Task: estimate the r2SCAN+rVV10 result for single Li atom on free-standing monolayer 1H-MoS₂ with a V_MoS6 vacancy complex (one Mo and its six S neighbours missing) (where it lands, in a periodic sheet of 74 atoms).
Answer: energy of the highest occupied state referenced to the atom-side vacuum level -5.75 eV and E_LUMO − E_vac (atom side) -5.37 eV

Task: estimate the r²SCAN result for interstitial F at the coincidence interface of tetragonal WSi2(110) with N-terminated TiN(111) (one solute atom per 0.71 nm², matched at 4:9 surface cells, rotated by 0.2°, TiN strained by 1.2% and 0.4%) (remark: this method missed its lab check; an idealized interface, with no sites tried inside the TiN).
Answer: Δ(2γ_int) per solute atom in the Rice-Wang model, solute on the TiN fracture surface (negative = embrittling) -0.84 eV and areal change in work of separation caused by the solute (negative if embrittling), solute on the TiN fracture surface -0.19 J/m^2

Task: estimate the harmonic transition-state theory on optB88-vdW//rev-vdW-DF2 result for cleavage of hydrogen from surface-bound CHNH, with HCN and H both staying adsorbed, on TaSi₂(10-12) terminated by silicon (remark: the same calculation in rev-vdW-DF2 missed its lab check on barriers; the surface itself rearranges).
Answer: log₁₀ of the forward rate constant kf (s⁻¹) at 200 °C 3.8, log₁₀ of the forward rate constant kf (s⁻¹) at 300 °C 5.5, log₁₀ of the forward rate constant kf (s⁻¹) at 400 °C 6.7 and 300 °C reverse rate constant per site at unit coverages, log10(k/s⁻¹) 3.7

Q: What does r²SCAN give for substitutional fluorine in cubic diamond (C) (net spin 1 μB at charge +2 and 0 μB at charge +1) (remark: may be a broken-symmetry spin state; one charge would lose its carrier to a band; such values missed their lab check)?
A: The ΔE_rel at q = +2, initial geometry q = +1 is 0.12 eV, the HR factor, q = +2, starting at the q = +1 geometry is 2.2, the effective phonon energy ħΩ in charge state +2, along the +2/+1 configuration coordinate is 53 meV, the ΔE_rel at q = +1, initial geometry q = +2 is 0.12 eV, the HR factor, q = +1, starting at the q = +2 geometry is 1.7 and the effective phonon energy ħΩ in charge state +1, along the +2/+1 configuration coordinate is 70 meV.

Q: What does r2SCAN ΔSCF on r2SCAN+rVV10 geometries give for an N atom (in C6H18N3Ti; bonded to 2 C and Ti) of the adsorbed product of the step Ti(NMe2)4 → Ti(NMe2)3* + NMe2* on bare Mo(110) (coverage 0.89 per nm²) (remark: not checked against measurements; the product may have lower forms)?
A: The initial-state part of the N 1s shift (relative to N bonded to 2 C and Ti in gaseous Ti(NMe2)4, after adding the adsorbate-free surface's work function) is 1.64 eV.

Q: What does ωB97X-D3(BJ) give for gaseous MoCl2(CO)3⁺ (doublet, cation of: tricarbonyldichloromolybdenum)?
A: The Mo Hirshfeld charge is 0.57 e, the Hirshfeld charge q(Cl) per atom is -0.04 e, the lowest sum of C and O Hirshfeld charges within one carbonyl ligand is 0.16 e, the Hirshfeld charge of the most positive CO ligand is 0.20 e, the Hirshfeld spin population on the Mo atom is 0.72 and the Hirshfeld spin on each Cl is 0.11.

Q: What does r2SCAN+rVV10 give for Y-doped layered hexagonal GaN (8.33% of cation sites, layers held flat) (stress-free, one quasi-random Ga44Y4N48 cell)?
A: The effective coordination number of gallium is 3.6, the average bond distance of Ga to its bonded neighbors is 1.954 Å, the effective coordination number of yttrium is 4.6, the average bond distance of Y to its bonded neighbors is 2.226 Å, the effective coordination number of nitrogen is 3.5 and the average bond distance of N to its bonded neighbors is 1.963 Å.

Q: What does PBEsol ΔSCF on r2SCAN+rVV10 geometries give for a surface Al atom (bonded to 5 O; 1.4 Å below the adsorbate-free surface's top heavy atom) beside the adsorbed product of the step O-MoF5* + H2O → O-MoF4(OH)* + HF (earlier: MoF6 binds at O-H and loses F as HF) on hydroxylated α-Al₂O₃(0001) surface with 15.3 bridging OH groups per nm² (coverage 0.73 per nm²) (remark: its lab check passed, but had no case like this; the product may have lower forms)?
A: The ΔBE(Al 2p3/2) vs. the substrate peak is 0.53 eV.

Q: What does r2SCAN+rVV10 give for the reaction O-H* + Hf(MeCp)2Me2 → O-Hf(MeCp)Me2* + MeCpH (Hf(MeCp)2Me2 = dimethylbis(methylcyclopentadienyl)hafnium) on amorphous HfO2 with 6.7 OH per nm² (1.19 nm² cell) (remark: one patch of a glass that a learned potential made)?
A: The length of the Hf-O bond created by the reaction, measured in the product is 1.91 Å.

Task: estimate the r²SCAN result for molybdenum at a Σ5 coincidence-site-lattice symmetric tilt boundary in fcc Rh, (310) plane and [001] tilt axis (substituting for Rh, 1.09 solute atoms per nm²).
Answer: shortest Mo-Rh contact 2.60 Å, Bader charge of the Mo solute 1.11 e and expansion normal to the boundary relative to the clean boundary 0.01 Å

Task: estimate the ωB97M-V//ωB97X-D3(BJ) result for the gas-phase dissociative ionization e⁻ + RuCpMe(CO) → RuMe(CO)⁺ + Cp + 2 e⁻ (remark: not checked against measurements).
Answer: 0 K thermochemical limit for the reaction 11.17 eV

Q: What does r²SCAN give for an O atom (bonded to 3 In; to 4 In without the defect; 2.38 Å from the defect) at an O vacancy holding two H (charge +2; as one H on metal and a hydroxyl; the missing O was bonded to 3 In; nearest metals In at 1.9 Å, In at 2.1 Å, In at 2.3 Å, In at 3.1 Å and Ga at 3.3 Å) in amorphous In-Ga-Zn oxide (In:Ga:Zn = 2:1:1) (remark: not checked against measurements; a learned potential made the glass; without the cell's charged background, about 0.2 eV higher per unit of positive charge; with the core hole its sign may differ)?
A: The O 1s binding energy shift in the initial-state approximation, relative to the O mean in the pristine film is 0.28 eV and the initial-state O 1s core-level binding energy shift relative to the same atom in the defect-free structure is -0.03 eV.